DFT results

- copper tungsten oxide Cu2WO4 (space group P-1), (01-1) slab, outermost layer a half-occupied layer of Cu, subsurface O, from the bulk band edges: hybrid DFT (HSE06) ionization potential (IP) 6.30 eV
- gold indium chromium sulfide AuInCr4S8 (space group F-43m), (311) slab, outermost layer a half-occupied layer of S, subsurface S, S and In, from the bulk band edges: DFT (r2SCAN) ionization potential (IP) 5.40 eV
- CdAg2SiTe2Se2(100) slab (space group C2), outermost layer a half-occupied layer of Ag, subsurface Te, from the bulk band edges: hybrid DFT (HSE06) ionization potential (IP) 5.25 eV
- gallium vanadium molybdenum oxide Ga2VMoO6 (space group C2/c), (100) slab, outermost layer Ga, subsurface O, from the bulk band edges: r2SCAN+U ionization potential (IP) 5.99 eV
- Ni2P2Se3S3 (space group P1), (112) surface, ending in S (out of PS) over Se, Ni, P (out of PS) and S, from the bulk band edges: r2SCAN+rVV10 ionization potential (IP) 5.90 eV
- thallium mercury tin selenide Tl2HgSnSe4 (space group I-42m), (110) slab, outermost layer a half-occupied layer of Tl, subsurface Se, from the bulk band edges: hybrid DFT (HSE06) ionization potential (IP) 4.49 eV
- double perovskite ReBa2NaO6(100) slab, outermost layer NaReO4, subsurface O, from the bulk band edges: DFT (r2SCAN) ionization potential (IP) 6.94 eV
- Ca2P2Se6(010) slab (space group P2_1/c), outermost layer Se, subsurface Se and CaP, from the bulk band edges: hybrid DFT (HSE06) ionization potential (IP) 6.51 eV
- Ca(H2SO4)2(HSO4)2 (space group P-1), (010) surface, ending in 2 H (out of H2O2) over 2 O (out of H2O2) and O, from the bulk band edges: r2SCAN+rVV10 ionization potential (IP) 8.84 eV
- cadmium manganese oxide Cd2Mn3O8 (space group C2/m), (001) slab, outermost layer O, subsurface O and 2 Mn, from the bulk band edges: hybrid DFT (HSE06) ionization potential (IP) 7.75 eV
- Li2O2 (space group C2/m), (001) surface, ending in Li over O, from the bulk band edges: hybrid DFT (HSE06) ionization potential (IP) 5.33 eV
- aluminum vanadium oxide Al4V2O9 (space group P-3c1), (0001) slab, outermost layer Al, subsurface 3 O and Al, from the bulk band edges: r2SCAN+U ionization potential (IP) 4.73 eV
- strontium gold tin sulfide SrAu2SnS4 (space group I222), (101) slab, outermost layer a half-occupied layer of Au, subsurface S, from the bulk band edges: hybrid DFT (HSE06) ionization potential (IP) 6.00 eV
- SiP2Se6(0001) slab (space group R3), outermost layer 3 Se, subsurface P, from the bulk band edges: r2SCAN+rVV10 ionization potential (IP) 5.92 eV
- ordered Hg0.5Cd0.5O(100) slab (space group C2/m), outermost layer O, subsurface HgCd, from the bulk band edges: DFT (r2SCAN) ionization potential (IP) 5.95 eV
- barium titanium oxide Ba3Ti4O9 (space group C2), (001) slab, outermost layer Ti, subsurface 3 O, from the bulk band edges: r2SCAN+U ionization potential (IP) 3.20 eV